[r2SCAN] Ru2Si (Pnma, orthorhombic), Si vacancy (remark: this method missed its lab check on diffusion in compounds; its lowest form is Ru vacancy plus Ru on Si's site): effective E_f of the defect in stoichiometric material at 300 °C = 2.24 eV
[PBEsol] IrSi (Pnma, orthorhombic), Ir_Si-V_Si pair (remark: the same calculation in r2SCAN missed its lab check on diffusion in compounds; the perfect crystal would probably distort at 0 K; the crystal distorts easily, so it may depend on the cell; may not be converged with the cell's size): effective E_f of the defect in stoichiometric material at 300 °C = 3.48 eV
[r2SCAN] Rh adatom on the MnP-type RhSi(010) surface with mixed Rh/Si termination, surface reconstruction not considered (remark: not checked against measurements): effective formation energy for the stoichiometric composition of the bulk at 300 °C, relative to that bulk = 0.39 eV
[r2SCAN] Al2Pt (Fm-3m, cubic), V_Pt-V_Al divacancy (remark: this method missed its lab check on diffusion in compounds): effective E_f of the defect in stoichiometric material at 300 °C = 3.49 eV
[RPBE] the Ni adatom on Al-terminated D513 Ni2Al3(10-10), ideal cut, lowest-energy termination (remark: not checked against measurements; a lower form of the defect may exist): effective formation energy for the stoichiometric composition of the bulk at 300 °C, relative to that bulk = 0.87 eV
[RPBE] vacant Al site on the (100) surface of cubic L12 Al3Zr with mixed Al/Zr termination, most stable bulk-truncated termination (remark: not checked against measurements): effective formation energy for the stoichiometric composition of the bulk at 300 °C, relative to that bulk = 1.50 eV
[PBEsol] AlOs (Pm-3m, cubic), V_Os-V_Al divacancy (remark: the same calculation in r2SCAN missed its lab check on diffusion in compounds; its lowest form is 2 × Os vacancy plus Os on Al's site): effective E_f of the defect in stoichiometric material at 300 °C = 3.28 eV
[RPBE] Si3W5 (I4/mcm, tetragonal), W_Si-V_Si pair (remark: the same calculation in r2SCAN missed its lab check on diffusion in compounds): effective E_f of the defect in stoichiometric material at 300 °C = 0.91 eV
[r2SCAN] AlMo3 (Pm-3n, cubic), Al self-interstitial (remark: not checked against measurements): effective E_f of the defect in stoichiometric material at 300 °C = 7.15 eV
[PBEsol] vacant Al site on the (100) surface of cubic L12 Al3Lu with mixed Al/Lu termination, most stable bulk-truncated termination (remark: not checked against measurements): effective formation energy for the stoichiometric composition of the bulk at 300 °C, relative to that bulk = 1.19 eV
[RPBE] Al-site vacancy at the Al2Ca(311) surface (C15, Ca-terminated), most stable bulk-truncated termination (remark: not checked against measurements; this ideal face wouldn't be stable in equilibrium): effective formation energy for the stoichiometric composition of the bulk at 300 °C, relative to that bulk = 0.20 eV
[PBEsol] Mo5Si3 (I4/mcm, tetragonal), Si_Mo-V_Mo pair (remark: the same calculation in r2SCAN missed its lab check on diffusion in compounds): effective E_f of the defect in stoichiometric material at 300 °C = 2.73 eV
[r2SCAN] NiSi2 (Fm-3m, cubic), V_Ni-V_Si divacancy (remark: this method missed its lab check on diffusion in compounds; which defect holds an off-stoichiometry is unsure): effective E_f of the defect in stoichiometric material at 300 °C = 1.14 eV
[PBEsol] Ru-site vacancy at the Al/Ru-terminated surface of the Os2Al3-type Ru2Al3(112) slab, most stable bulk-truncated termination (remark: not checked against measurements; this ideal face wouldn't be stable in equilibrium; uses lower magnetic states in which it wasn't relaxed): effective formation energy for the stoichiometric composition of the bulk at 300 °C, relative to that bulk = -0.15 eV
[r2SCAN] Al2Lu (Fd-3m, cubic), Lu_Al-V_Al pair (remark: this method missed its lab check on diffusion in compounds): effective E_f of the defect in stoichiometric material at 300 °C = 3.00 eV
[RPBE] the Al vacancy on Al-terminated D513 Cu2Al3(0001), top atoms shifted to the lowest form found in the cut's own cell (remark: not checked against measurements; this form of the face wouldn't be stable in equilibrium): effective formation energy for the stoichiometric composition of the bulk at 300 °C, relative to that bulk = 0.77 eV
[PBEsol] AlSc (Pm-3m, cubic), V_Sc-V_Al divacancy (remark: the same calculation in r2SCAN missed its lab check on diffusion in compounds): effective E_f of the defect in stoichiometric material at 300 °C = 1.91 eV
[PBEsol] AlPd (P213, cubic), Pd self-interstitial (remark: not checked against measurements): effective E_f of the defect in stoichiometric material at 300 °C = 3.49 eV
[RPBE] Al6Re (Cmcm, orthorhombic), Re vacancy (remark: the same calculation in r2SCAN missed its lab check on diffusion in compounds): effective E_f of the defect in stoichiometric material at 300 °C = 1.07 eV
[RPBE] vacancy on the Si sublattice at the Si/V-terminated (0001) facet of VSi2 (C40), surface reconstruction not considered (remark: not checked against measurements; its lowest form is V vacancy plus V on Si's site; uses lower magnetic states in which it wasn't relaxed; this ideal face wouldn't be stable in equilibrium): effective formation energy for the stoichiometric composition of the bulk at 300 °C, relative to that bulk = 0.92 eV
[r2SCAN] Ca adatom on the Al-terminated (112) surface of I4/mmm Al4Ca, most stable bulk-truncated termination (remark: not checked against measurements): effective formation energy for the stoichiometric composition of the bulk at 300 °C, relative to that bulk = 0.98 eV
[RPBE] SiTa2 (I4/mcm, tetragonal), Si_Ta-V_Ta pair (remark: the same calculation in r2SCAN missed its lab check on diffusion in compounds): effective E_f of the defect in stoichiometric material at 300 °C = 4.16 eV
[r2SCAN] HfSi2 (Cmcm, orthorhombic), Si vacancy (remark: this method missed its lab check on diffusion in compounds): effective E_f of the defect in stoichiometric material at 300 °C = 0.63 eV
[r2SCAN] AlNi (Pm-3m, cubic), Al vacancy (remark: this method missed its lab check on diffusion in compounds; its lowest form is Ni vacancy plus Ni on Al's site): effective E_f of the defect in stoichiometric material at 300 °C = 1.30 eV
[RPBE] NbSi2 (P6222, hexagonal), Si vacancy (remark: the same calculation in r2SCAN missed its lab check on diffusion in compounds): effective E_f of the defect in stoichiometric material at 300 °C = 2.21 eV
[RPBE] Al3Sc (Pm-3m, cubic), Sc_Al-V_Al pair (remark: the same calculation in r2SCAN missed its lab check on diffusion in compounds): effective E_f of the defect in stoichiometric material at 300 °C = 2.57 eV
[RPBE] Si atom adsorbed on the Ni/Si-terminated (100) surface of L1_2 Ni3Si, surface atoms displaced to the lowest-energy structure found in the as-cut cell (remark: not checked against measurements; uses lower magnetic states in which it wasn't relaxed): effective formation energy for the stoichiometric composition of the bulk at 300 °C, relative to that bulk = 1.24 eV
[RPBE] RuAl (Pm-3m), interstitial Ru (remark: not checked against measurements; uses lower magnetic states in which it wasn't relaxed): effective E_f of the defect in stoichiometric material at 300 °C = 5.00 eV
[r2SCAN] Si monovacancy on C49 TiSi2(021) with Si termination, surface reconstruction not considered (remark: not checked against measurements; another, rearranged cut of this plane is lower; this ideal face wouldn't be stable in equilibrium): effective formation energy for the stoichiometric composition of the bulk at 300 °C, relative to that bulk = 0.34 eV
[RPBE] Au vacancy on Al/Au-terminated fluorite AuAl2(110), surface reconstruction not considered (remark: not checked against measurements; its lowest form is Al vacancy plus Al on Au's site; may depend on the cell's size; this ideal face wouldn't be stable in equilibrium): effective formation energy for the stoichiometric composition of the bulk at 300 °C, relative to that bulk = 0.97 eV
[RPBE] the Hf vacancy on Hf/Si-terminated FeB-type HfSi(001), ideal cut, lowest-energy termination (remark: not checked against measurements; this ideal face wouldn't be stable in equilibrium): effective formation energy for the stoichiometric composition of the bulk at 300 °C, relative to that bulk = 0.60 eV
[r2SCAN] AlAu (P21/m, monoclinic), Al_Au-V_Au pair, beta = 92° (remark: this method missed its lab check on diffusion in compounds): effective E_f of the defect in stoichiometric material at 300 °C = 1.45 eV